DFT results

[HSEsol] monoclinic Au₂Ag₂Ga in C2/c, #15: electronic DOS in a window of about ±0.4 eV centered on the Fermi energy = 0.255 states/eV per atom
[DFT (r2SCAN)] tetragonal YIr₄B₄ in P4₂/n, #86, O_B, on 1 of 16 sublattice sites: electronic DOS in a window of about ±0.4 eV centered on the Fermi energy = 0.325 states/eV per atom
[DFT (r2SCAN)] tetragonal Mn₂FeCo₂Ni₇ in P4mm, #99, Cu_Mn (next to 12 Ni), on 1 of 8 sublattice sites: electronic DOS in a window of about ±0.4 eV centered on the Fermi energy = 0.733 states/eV per atom, spin polarization P close to the Fermi level = -50.06 %, net spin magnetisation per cell = 69.15 Bohr magnetons, largest local spin magnetic moment μ_spin = 3.615 Bohr magnetons
[r²SCAN+SOC] monoclinic Hf₂Zr₅C₃N₄ in Cm, #8, neutral V_Zr (site 2 of 5), 42-atom supercell: electronic DOS in a window of about ±0.4 eV centered on the Fermi energy = 0.221 states/eV per atom
[DFT (r2SCAN)] hexagonal TbIr₃B₂ in P6/mmm, #191, S_B, on 1 of 12 sublattice sites: electronic DOS in a window of about ±0.4 eV centered on the Fermi energy = 0.382 states/eV per atom, spin polarization P close to the Fermi level = -20.36 %, net spin magnetisation per cell = 35.96 Bohr magnetons, largest local spin magnetic moment μ_spin = 5.835 Bohr magnetons
[hybrid DFT (HSE06)] rhombohedral MnGa₄ in R-3m, #166, Fe_Ga, on 1 of 24 sublattice sites: electronic DOS in a window of about ±0.4 eV centered on the Fermi energy = 0.260 states/eV per atom, spin polarization P close to the Fermi level = -9.94 %, net spin magnetisation per cell = 3.072 Bohr magnetons, largest local spin magnetic moment μ_spin = 3.049 Bohr magnetons
[HLE17] SrMg4Zn in Pmma, neutral Zn-on-Mg antisite (next to 2 Zn), 24-atom cell: electronic DOS in a window of about ±0.4 eV centered on the Fermi energy = 0.504 states/eV per atom
[DFT-LDA] monoclinic NiCu₂Al in Cm, #8, neutral V_Al, 36-atom supercell: electronic DOS in a window of about ±0.4 eV centered on the Fermi energy = 0.550 states/eV per atom
[hybrid DFT (HSE06)] hexagonal Zr₂Ta₃Ir in P6₃/mmc, #194, neutral Ta_Ir, 36-atom supercell (remark: doubtful: the average over energy may be far from the value at the Fermi level itself, and can even change the other way): electronic DOS in a window of about ±0.4 eV centered on the Fermi energy = 0.490 states/eV per atom
[DFT (r2SCAN)] RhCu in I41/amd, neutral Rh-on-Cu antisite, 32-atom cell: electronic DOS in a window of about ±0.4 eV centered on the Fermi energy = 1.119 states/eV per atom
[DFT (PBEsol)] rhombohedral Ba₈AuAg₃ in R-3m, #166: electronic DOS in a window of about ±0.4 eV centered on the Fermi energy = 1.033 states/eV per atom
[DFT (r2SCAN)] hexagonal Nb₄AlGeC₂ in P-6m2, #187, neutral Arᵢ, 32-atom supercell: electronic DOS in a window of about ±0.4 eV centered on the Fermi energy = 0.423 states/eV per atom
[DFT (r2SCAN)] tetragonal BaMg₂AgGa in I4mm, #107: electronic DOS in a window of about ±0.4 eV centered on the Fermi energy = 0.613 states/eV per atom
[MS-B86bl] tetragonal Co₂HfSi₂ in I4/mmm, #139: electronic DOS in a window of about ±0.4 eV centered on the Fermi energy = 0.456 states/eV per atom
[mBEEF] Ti6Co2NiPd3 in Cmmm: electronic DOS in a window of about ±0.4 eV centered on the Fermi energy = 1.137 states/eV per atom
[hybrid DFT (HSE06)] tetragonal Ti₂ZnSn in P4/mmm, #123, neutral V_Zn, 32-atom supercell: electronic DOS in a window of about ±0.4 eV centered on the Fermi energy = 0.541 states/eV per atom